| formula | symmetry | theory | computed band gap [eV] | measured |
|---|---|---|---|---|
| HfBe2 | P63/mmc | r2SCAN | 0.0 | - |
| MgRhCuIn | F-43m | r2SCAN | 0.0 | - |
| La2BeTiO6 | R-3 | HSE06 | 4.8 | - |
| TiCu4Te2 | R-3m | rev-vdW-DF2 | 0.0 | - |
| AgInS2 | Pna21 | DD-RSH-CAM with spin-orbit coupling | 2.1 | band gap 1.96 eV (orthorhombic, single crystal) |
| TiO2H | Pmn2_1 | r²SCAN+U | 1.5 | - |
| CdBiS2Cl | Pnma | HSE06 | 2.8 | - |
| beryllium manganese iodide (Be2MnI6) | Ibam | r²SCAN+U+rVV10 | 3.4 | - |
| TiCoRuGa | F-43m | r2SCAN | 0.0 | - |
| yttrium cobalt aluminum oxide (Y2CoAlO6) | P2_1/m | PBE | 0.7 | - |
| orthorhombic TiY2O5 | - | r²SCANh | 4.9 | - |
| Hg3TeBr6 | P1 | HSE06 | 1.8 | - |
| iron molybdenum chloride (FeMoCl4) | P-42c | r²SCAN+U+rVV10 | 2.8 | - |
| thallium tungsten chloride (TlWCl6) | I-4m2 | r2SCAN | 0.4 | - |
| LiAsO2 | P2_1/c | HSE06 | 5.1 | - |
| KCuHgI4 | I-4 | r²SCAN+rVV10 | 1.1 | - |